Formula  Space group  Method  Result
AlPtCu2  No. 216  r2SCAN meta-GGA  reflectance at 450 nm 49 %; reflectance at 550 nm 60 %; reflectance at 633 nm 73 %; reflectance at 650 nm 80 %
ZnCu2RuSc4  No. 166  r2SCAN meta-GGA  magnitude of the Cu quadrupole coupling constant 2.91 MHz; highest Cu NQR frequency 1.45 MHz; electric field gradient Vzz at Zn -0.21 ×10²¹ V/m²; zinc electric field gradient (EFG) asymmetry parameter 0.00; magnitude of the Zn quadrupole coupling constant 0.605 MHz; highest Zn NQR frequency 0.182 MHz